| formula | space group | theory | result |
|---|---|---|---|
| Cr₂LiF₆ | Pc | r2SCAN+U | magnetic Curie temperature 36 K; mean-field estimate of the ordering temperature 61 K; Curie–Weiss θ 59 K; magnon band width 18 meV; stiffness constant D in the magnon dispersion E = Dq² 15 meV Å²; exchange stiffness 0.41 pJ/m |
| RbAgZrSeS2 | P21/m | r2SCAN+rVV10 | mean atoms-in-molecules (AIM) charge on Rb 0.82 e; mean atoms-in-molecules (AIM) charge on Ag 0.20 e; mean atoms-in-molecules (AIM) charge on Zr 2.15 e; mean atoms-in-molecules (AIM) charge on Se -0.85 e; mean atoms-in-molecules (AIM) charge on S -1.16 e |
| C26H39Cl2N2O4Sc | C2 | r2SCAN+rVV10 | formation energy relative to the convex hull 182 meV per atom; E_coh per atom 4.60 eV per atom; density ρ 1.45 g/cm^3 |
| InPtCa₂ | P4/mmm | r²SCAN | number of 5d electrons per platinum atom in filled states 9.5; centre of gravity of the occupied Pt 5d states with respect to the Fermi energy -2.82 eV; number of 5s electrons per indium atom in filled states 1.5; centre of gravity of the occupied In 5s states with respect to the Fermi energy -5.17 eV; number of 5p electrons per indium atom in filled states 2.6; centre of gravity of the occupied In 5p states with respect to the Fermi energy -1.60 eV |